Simulation summary

When a (100) film of BaCdBiF (about 9 Å thick (on the ordered crystal's own axes), with Sb for the outermost Bi) is calculated with DFT (r2SCAN), the ionization energy is 2.97 eV.

When a neutral silver vacancy defect (11-fold site) in Ag5 In1 Zn1 (P4/mmm) (cell size N$_{atoms}$ = 28) is calculated with r2SCAN+SOC, the density of states within about 0.4 eV of the Fermi energy is 0.330 states/eV per atom.

We ran DFT (r2SCAN) on a mercury substitutional on gallium in As4 Ga2 Mg1 Sn1 (I$\bar{4}$2m) (1/10 substitution) and found that its length of lattice vector a is 5.870 angstrom, its c lattice constant is 11.76 angstrom, its average of the 4 shortest interatomic distances from the doping site is 2.638 angstrom and its relative change in volume per atom is 0.988 %.

When a lead substitutional on silver in Ag1 Cs1 O1 (I4/mmm) (1/12 substitution) is calculated with DFT (PBEsol), the total spin magnetic moment of the cell is 1 μ_B and the maximum atom-resolved spin moment is 0.071 μ_B.

When a neutral cadmium-on-lanthanum antisite in Cd1 La1 Pd1 (P31m) (supercell size: 27 atoms, reference: pure elements) is calculated with PET-OMat-S (machine-learned potential), the formation enthalpy is 1.44 eV.

We ran hybrid DFT (HSE06) on the La4 S1 Te3 (11$\bar{2}$0) surface (R$\bar{3}$m) (8.7 Å slab) and found that its work function Φ is 2.61 eV.

We ran r2SCAN+SOC on Nb1 Ni1 Ta1 (Fddd) and found that its density of states within about 0.4 eV of the Fermi energy is 0.985 states/eV per atom.

When the Cd1 Hg1 Se2 (010) surface (Cm) (8.7 Å slab) is calculated with DFT (r2SCAN), the electron affinity (EA) is 4.54 eV.

When the Rh1 Ti2 (110) surface (I4/mmm) (8.6 Å slab) is calculated with hybrid DFT (HSE06), the work function Φ is 4.28 eV.

We ran v2-sregTM on Ag8 Rh1 (I4/mmm) and found that its density of states within about 0.4 eV of the Fermi energy is 0.439 states/eV per atom.

When a boron substitutional on silicon in Mg2 O4 Si1 (P$\bar{3}$m1) (1/6 substitution) is calculated with DFT (r2SCAN), the total spin magnetic moment of the cell is 1 μ_B and the maximum atom-resolved spin moment is 0.252 μ_B.

We ran HSEsol on the (001) surface of SrMgGe3 (Cmcm) (6.1 Å film) (remark: doubtful) and found that its work function Φ is 4.04 eV.

We ran DFT (PBEsol) on a neutral W vacancy in WFeIr2 (P4/mmm) (32-atom cell, from the pure elements) and found that its formation enthalpy is 2.69 eV.

When a phosphorus substitutional on sulfur (site 2 of 5) in Pt2 S5 Se3 Sn2 (Pm) (1/10 substitution) is calculated with rVV10, the energy of substitution is 1.45 eV.

We ran hybrid DFT (HSE06) on Cu3 P2 Y1 (P$\bar{3}$m1) (remark: doubtful: it includes the strain energy of another functional's geometry) and found that its formation energy is -0.70 eV/atom.

We ran DFT (LDA) on the Cs1 In1 P2 Zn1 (100) surface (C2/m) (13.3 Å slab) and found that its theoretical E$_g$^dir is 0.659 eV.

We ran DFT (PBEsol) on the Co4 Pd3 (100) surface (Immm) (5.2 Å slab) and found that its density of states within about 0.2 eV of the Fermi energy is 0.984 states/eV per atom, its DOS spin polarization near E$_F$ is -64.38 % and its maximum atom-resolved spin moment is 2.033 μ_B.

When a neutral magnesium-on-nickel antisite in Cu2 Mg4 Ni1 (R$\bar{3}$m) (supercell size: 28 atoms, reference: pure elements) is calculated with AM05 (remark: doubtful: it includes the strain energy of another functional's geometry), the formation enthalpy is 0.57 eV.

We ran hybrid DFT (HSE06) on the Hf1 Ni1 Si2 Ta1 (010) surface (C2/m) (5.7 Å slab) and found that its density of states within about 0.2 eV of the Fermi energy is 0.608 states/eV per atom.

When neutral lithium at an interstitial site in Al2 Ge1 O9 Ti2 (C2/m) (cell size N$_{atoms}$ = 56) is calculated with r2SCAN+rVV10 (remark: doubtful: the cell isn't fully relaxed), the total spin magnetic moment of the cell is 1 μ_B and the maximum atom-resolved spin moment is 0.282 μ_B.

When a nanosheet of As1 Se2 (C2/m) (5-layer slab) is calculated with r2SCAN+D3(BJ), the ionization energy is 5.15 eV.

When Ir2 La2 Ni1 (Immm) is calculated with hybrid DFT (HSE06), the theoretical energy band gap is 0.00 eV.

When Co2 Cu2 Ni3 (P$\bar{1}$) is calculated with MACE-MPA-0 (machine-learned potential), the V/N is 11.3 Å3/atom.

When In5 Sn3 (P4/mmm) is calculated with AM05, the density of states within about 0.4 eV of the Fermi energy is 0.473 states/eV per atom.

When a neutral hafnium vacancy defect (site 1 of 2) in Fe1 Hf3 Pt12 (P4/mmm) (cell size N$_{atoms}$ = 32) is calculated with DFT (r2SCAN), the density of states within about 0.4 eV of the Fermi energy is 0.583 states/eV per atom, the DOS spin polarization near E$_F$ is -10.01 %, the total spin magnetic moment of the cell is 10.19 μ_B and the maximum atom-resolved spin moment is 3.698 μ_B.

We ran mBEEF on the (10-10) surface of Nb2W3Mo4 (P-3m1) (7.7 Å film) and found that its density of states within about 0.2 eV of the Fermi energy is 0.809 states/eV per atom.

We ran DFT (r2SCAN) on Mg substituting for Al in Pt3Al (I4/mcm) (1 in 8) and found that its density of states within about 0.4 eV of the Fermi energy is 0.530 states/eV per atom.

We ran DFT (PBEsol) on the (110) surface of ScAg8 (I4/mmm) (6.1 Å film) and found that its theoretical energy band gap is 0.00 eV.

When the Ge1 Si3 Ti1 Zr1 (100) surface (C2) (4.3 Å slab) is calculated with DFT (r2SCAN), the surface formation energy is 1.37 J/m².

When a neutral palladium vacancy defect (next to 4 Ni and 8 Pd) in Ni1 Pd3 (P4/mmm) (cell size N$_{atoms}$ = 32) is calculated with DFT (r2SCAN), the density of states within about 0.4 eV of the Fermi energy is 0.981 states/eV per atom, the DOS spin polarization near E$_F$ is -36.93 %, the total spin magnetic moment of the cell is 13.89 μ_B and the maximum atom-resolved spin moment is 1.127 μ_B.

We ran DFT (LDA) on Pu1 Ru1 (Pm$\bar{3}$m) and found that its net spin moment is 2.18 Bohr magnetons per atom.

When C1 N1 S2 Sc4 (P2/m) is calculated with hybrid DFT (HSE06), the V/N is 14.6 Å3/atom.